Computed values

According to PBE, PtSnS(001) (P213, no. 198) (9.2 Å thick) has an E_vac − E_CBM of 4.63 eV.